Formula	System	Functional	Wiberg bond order between the central Si and the leaving O	IAO charge on the central Si atom [e]	IAO charge on the leaving O [e]
third transition state in the aqueous cleavage of the Si-O bond of SiF3-OSO2OH (a cluster model of SiO2 in sulfuric acid) by acid hydrolysis with H3O⁺	3 further explicit waters, etchant at 1 mol/L, associative path; at this point: Si-O breaks and 2 H transfers	ωB97M-V/SMD//B3LYP-D4	0.47	2.02	-0.93
third transition state in the aqueous cleavage of the Si-O bond of SiF3-OPO(OH)2 (a cluster model of phosphosilicate glass) by water	3 further explicit waters, in pure water, associative path; at this point: Si-O breaks	ωB97M-V/SMD//B3LYP-D4	0.24	2.06	-0.99
second transition state in the aqueous cleavage of the Si-O bond of Si(OSi(OH)3)(OH)2-OSi(OH)3 (a cluster model of SiO2) by H3PO4	3 further explicit waters, etchant at 1 mol/L, associative path; at this point: Si-O breaks and H transfer	ωB97M-V/SMD//B3LYP-D4	0.43	1.88	-0.94
second intermediate in the aqueous cleavage of the Si-O bond of SiF-O at a corner of the cage Si4O6, whose other corners bear H (a cluster model of SiO2) by H3PO4	3 further explicit waters, etchant at 1 mol/L, associative path; at this point: adduct	ωB97M-V/SMD//B3LYP-D4	0.55	1.85	-1.00